{"compound": "BaRh2Sn", "space_group": "R-3m, No. 166", "method": "OFR2", "remark": "doubtful: it includes the strain energy of another functional's geometry", "E_form [eV/atom]": -0.44}
{"compound": "Ta5WNb6", "space_group": "Immm, No. 71", "method": "DFT-r2SCAN", "E_form [eV/atom]": 0.00}